DFT results

W5Ag3 [C2/m, no. 12] was studied in PET-OMat-S (machine-learned potential), where its incompressibility equals 205 GPa.